When La<sub>8</sub>Pt<sub>5</sub>AuPb<sub>2</sub> (space group Fmm2) is calculated with r²SCAN, the ΔE<sub>f</sub> is -1.05 eV per atom. We ran HSE06 on HfTi<sub>5</sub>CuTe<sub>2</sub> (space group Amm2) and found that its ΔE<sub>f</sub> is -0.38 eV per atom. When ordered Pb<sub>2</sub>CdO<sub>2</sub>Br<sub>0.5</sub>Cl<sub>1.5</sub> (space group P1) is calculated with r²SCAN+rVV10, the ΔE<sub>f</sub> is -1.42 eV per atom. When YPt2In (space group P21/m) is calculated with r²SCAN, the ΔE<sub>f</sub> is -1.04 eV per atom. When Si6CSn3Ge2 (space group C2) is calculated with PBEsol, the ΔE<sub>f</sub> is 0.24 eV per atom. We ran PET-OMat-S (machine-learned potential) on Nb<sub>2</sub>NiGe<sub>2</sub> (space group C2/m) and found that its ΔE<sub>f</sub> is -0.41 eV per atom. We ran MACE-MPA-0+D3(BJ) (machine-learned potential) on Rb<sub>2</sub>TeSe<sub>2</sub> (space group Cmc2<sub>1</sub>) and found that its ΔE<sub>f</sub> is -0.85 eV per atom. We ran WC on Sc6AlGaO (space group F-43m) and found that its ΔE<sub>f</sub> is -0.99 eV per atom. When Ag<sub>5</sub>Au<sub>3</sub>CuSn<sub>2</sub> (space group Cm) is calculated with SG4 (remark: doubtful: it includes the strain energy of another functional's geometry), the ΔE<sub>f</sub> is -0.01 eV per atom. We ran HSE06 on FeCuSb<sub>2</sub>Te<sub>2</sub> (space group Pmc2<sub>1</sub>) (remark: not the ground state) and found that its ΔE<sub>f</sub> is -0.07 eV per atom. When ordered Ba<sub>0.5</sub>Ca<sub>1.5</sub>SnSb<sub>2</sub> (space group C2) is calculated with HSE06 (remark: doubtful: it includes the strain energy of another functional's geometry), the ΔE<sub>f</sub> is -0.74 eV per atom. When GdP (space group Fm-3m) is calculated with SCAN+rVV10 (remark: doubtful: it includes the strain energy of another functional's geometry), the ΔE<sub>f</sub> is -1.72 eV per atom.